Simulation summary

| Formula | Symmetry | Case | Theory | Remark | Result |
|---|---|---|---|---|---|
| (31-40)-plane 180° domain wall of wz-BN | - | IDB* wall with one kink per 3.5 unit cells, moving by kink propagation | HSE06 on r²SCAN+rVV10 geometries | not checked against measurements; small changes of the gap are unreliable | computed energy gap (of a single domain, on the supercell's k-mesh) 6.6 eV; computed energy gap (with the walls, on the supercell's k-mesh) 6.6 eV; ΔE_VBM relative to a single domain -0.01 eV; conduction band offset relative to a single domain -0.06 eV |
| wurtzite ZnO | P63mc | Pb on Zn's site, charge 0 | r2SCAN | such values missed their lab check | ΔEB(O 1s) relative to the perfect crystal (initial state, mean of 3 atoms 2.3 Å from the defect centre) -0.17 eV; O 1s XPS binding energy shift from the pristine host (initial-state approximation, one atom 2.4 Å away from the defect center) -0.25 eV; O 1s XPS binding energy shift from the pristine host (initial-state approximation, one atom 3.3 Å away from the defect center) 0.16 eV; O 1s XPS binding energy shift from the pristine host (initial-state approximation, one atom 3.8 Å away from the defect center) 0.11 eV |
| gaseous IrCp(SMe2) | - | name: (cyclopentadienyl)(dimethyl sulfide)iridium | ωB97M-V without VV10//ωB97X-D3(BJ) | not checked against measurements; a ground state's spin is unsure | mean electronic polarisability at zero frequency 22.5 Å3 |
| monoclinic indium gallium zinc oxide | P2/m | Au replacing Ga, ordered-cation model, ground-state structure for each q | r2SCAN | the supercell may bias an open shell's anisotropy; not checked against measurements | biaxial strain coefficient of the formation energy ((001) plane, tensile strain positive) in charge state +1, Fermi energy at the valence-band maximum -65 meV/%; strain sensitivity of the charged-state formation energy at the VBM, q = +1, uniaxial tensile stress along [100], signed per unit tensile strain 25 meV/% |
| the gas-phase abstraction Sc(MeCp)3 + H → Sc(cyclo[C(CH2)CHCHCHCH])(MeCp)2 + H2 | - | - | ωB97M-V//ωB97X-D3(BJ) | - | Eckart transmission coefficient for the highest-energy transition state at 100 °C 2.5; Eckart transmission coefficient for the highest-energy transition state at 200 °C 1.7; Eckart transmission coefficient for the highest-energy transition state at 300 °C 1.5; Eckart transmission coefficient for the highest-energy transition state at 400 °C 1.3 |
| D022 TaNi3 | I4/mmm | at the r2SCAN equilibrium geometry | LAK | - | a-axis ρ₀λ figure of merit in the constant-mean-free-path approximation 13.7 ×10⁻¹⁶ Ω m²; ρλ along the c axis at constant λ 13.3 ×10⁻¹⁶ Ω m²; resistivity × mean free path (constant MFP, based on direction-averaged conductivity) 13.6 ×10⁻¹⁶ Ω m² |
| dissociative electron capture by gaseous WOCl4(AsH3) to give WCl4(AsH3)⁻ and atomic oxygen | - | - | B2GP-PLYP-D3(BJ)//ωB97X-D3(BJ) | not checked against measurements | 0 K thermochemical limit for the reaction 4.05 eV |
| antipolar orthorhombic (Pbca) Hf0.5Zr0.5O2 with Ti on 6.25% of the cation sites | - | stress-free, one quasi-random Hf15Zr15Ti2O64 cell | r²SCAN+rVV10 | - | average QTAIM atomic charge of Ti 2.36 e; average QTAIM atomic charge of Hf 2.73 e; average QTAIM atomic charge of Zr 2.69 e; average QTAIM atomic charge of O -1.34 e |
| α-cristobalite SiO2(101) with 4.9 single silanols per nm² | - | F atom (in F5W; bonded to W; accepting an H bond from O; one of 5 alike) of the adsorbed product of the step O-H* + WF6 → O-WF5* + HF, coverage 0.61 per nm² | r²SCAN on r²SCAN+rVV10 geometries | the product may have lower forms; less sure, as electrons probably drifted into a level that the hole pulls down | F Bader charge (core-hole state, incl. hole charge) 0.05 e; screening electrons gained by the adsorbate with the core hole (Bader count, which overstates charge transfer) 0.18 |
| OH-terminated α-Al2O3(0001) with 15.3 bridging OH nm⁻² | - | band of the bend of CH bonded to two C (mixed with the C-C stretch of CH bonded to two C; the highest in wavenumber of 7 such; one mode per cell) at the reacting site after the step O-H* + Hf(MeCp)2Me(OMe) → O-Hf(MeCp)2(OMe)* + CH4, 1.4 nm² surface cell | r²SCAN+rVV10 | not checked against measurements; the product may have lower forms | integrated IR absorption intensity per cell, polarised along the surface normal 3.5 km/mol |
| organosilicate glass (SiCOH) with CH3/Si = 2/3 (Si27C18O45H54 model) | - | one Ar atom, energetically preferred site in one glass model, centered 2.81 Å from the nearest atom of the unperturbed network, closest approach Ar–H at 2.90 Å | r²SCAN+rVV10 | not checked against measurements; the glass is a bond-switching model | E_sol (vs. free gas, < 0 if bound) -0.22 eV; ZPE correction to the solution energy 0.01 eV |
| the gas-phase dissociative electron attachment e⁻ + AcOH → CH3CO⁻ + OH | - | parent molecule: acetic acid | r²SCAN-D4//ωB97X-D3(BJ) | not checked against measurements | 0 K thermochemical limit for the reaction 4.26 eV |